{"compound": "zinc-blende gallium arsenide", "space_group": "F-43m", "system": "O–S defect pair (O_As–S_As), spin-1/2 center with charge +1, near-Cs symmetry", "method": "PBEsol on HSE06 geometries", "remark": "this charge is never the stable one", "N↑ − N↓ summed over all As atoms [electrons]": 0.33, "N↑ − N↓ summed over all Ga atoms [electrons]": 0.54, "N↑ − N↓ summed over all O atoms [electrons]": 0.08, "N↑ − N↓ summed over all S atoms [electrons]": 0.06}
{"compound": "wurtzite gallium nitride", "space_group": "P6_3mc", "system": "As–Fe defect pair (As_N–Fe_Ga), charge state -1, total spin 2, approximate point group C1", "method": "DD-PBE0 on HSE06 geometries", "N↑ − N↓ summed over all As atoms [electrons]": 0.06, "N↑ − N↓ summed over all Fe atoms [electrons]": 3.48, "N↑ − N↓ summed over all Ga atoms [electrons]": 0.12, "N↑ − N↓ summed over all N atoms [electrons]": 0.34}
{"compound": "rutile GeO2", "space_group": "P42/mnm", "system": "As on Ge's site next to a vacancy of O, charge 0, spin 1/2, about Cs symmetry", "method": "HSE06", "remark": "this charge is never the stable one", "N↑ − N↓ summed over all As atoms [electrons]": 0.08, "N↑ − N↓ summed over all Ge atoms [electrons]": 0.46, "N↑ − N↓ summed over all O atoms [electrons]": 0.46}